DFT results

compound; case; theory; remark; Fermi energy below the valence band edge for jellium doping of the pure host to the same hole density [eV]
heavily Mg-doped GaAlAs₂ (P-4m2) with 6.25% substitution on the Al sublattice (6.8×10²⁰ cm⁻³); ordered alloy, neutral dopants in a periodic supercell, undoped r2SCAN lattice parameters, without SOC; HSE06 on r2SCAN geometries; not checked against measurements; 0.200